## NiAs-type PtBi, neutral missing Bi atom (v(Bi)), in the bismuth-rich limit, using a cell of 48 atoms
DFT-PBE results
remark: doubtful: it includes the strain energy of another functional's geometry
formation energy: 1.44 eV

## sinoite (Si₂N₂O), neutral missing N atom (v(N)), 30-atom cell, μ_i = μ_i(pure element)
DFT-r2SCAN results
remark: doubtful: it includes the strain energy of another functional's geometry
formation energy: 6.07 eV